monoclinic HfO2 [P21/c], Nb on Hf's site next to interstitial H, charge -1, spin 1/2, about C1 symmetry, nucleus: Nb with 1 H at 1.76 Å and 7 O at 2.08 to 2.32 Å, part of the defect and with the most spin
functional: HSE06 hybrid DFT
remark: transition-metal guests' couplings missed their lab check; much of the isotropic part may be the PAW potential's error; the PAW potential put a test molecule's isotropic part far off; the orbital term is left out, and may be large
⁹³Nb HFC principal value (smallest in magnitude): -176 MHz
intermediate-magnitude ⁹³Nb A-tensor eigenvalue: -259 MHz
⁹³Nb HFC principal value (largest in magnitude): -514 MHz
core-polarisation (CP) term in the isotropic HFCC of niobium-93: -49.6 MHz

m-ZrO<sub>2</sub>, pair made of a Ge-for-Zr substitution and a Nb-for-Zr substitution (GeZr–NbZr), charge -2, spin 1/2, about C1 symmetry, nucleus: Nb with 7 O at 2.00 to 2.28 Å, part of the defect and with the most spin
functional: HSE06 hybrid DFT
remark: transition-metal guests' couplings missed their lab check; much of the isotropic part may be the PAW potential's error; the PAW potential put a test molecule's isotropic part far off; the orbital term is left out, and may be large
⁹³Nb HFC principal value (smallest in magnitude): -82.4 MHz
intermediate-magnitude ⁹³Nb A-tensor eigenvalue: -236 MHz
⁹³Nb HFC principal value (largest in magnitude): -447 MHz
core-polarisation (CP) term in the isotropic HFCC of niobium-93: -48.4 MHz